Computed values

When Ba1 Cu2 O2 [I41/amd] (+3% biaxial strain parallel to (001)) is calculated with DFT (PBEsol), the energy relative to the unstrained cell is 6.060 meV/atom.
When Nb1 Ni8 V1 [Pmmm] is calculated with DFT (PBEsol), the volume is 11.2 Å³/atom.
We ran GW (G₀W₀@r2SCAN) on CrSeBr [C2/m] (spins up-up-down) and found that its calculated band gap is 2.35 eV.
When KTl2TaSe4 [I-42m] (on the lattice of RbTl2TaSe4) is calculated with DD-r2SCANH, the calculated smallest direct gap is 3.240 eV.
When Mo3 Ti1 [Fm-3m] is calculated with DFT (PBEsol), the bulk modulus is 238 GPa.
When C10H12N2O8S2 [P-1] (+1% biaxial strain parallel to (001)) is calculated with vdW-DF3-opt1, the calculated band gap is 3.26 eV.
When Cd3 Pb3 S1 Se5 [P3m1] is calculated with PET-OMat-S (machine-learned potential) (remark: without LO-TO splitting), the top optical phonon is 211 cm-1.
We ran LDA (VWN) on Al2 Mg1 Si1 Zn1 [I4mm] (+3% strain applied along the [110] axis) and found that its density of states within about 0.2 eV of the Fermi level is 0.333 states/eV per atom.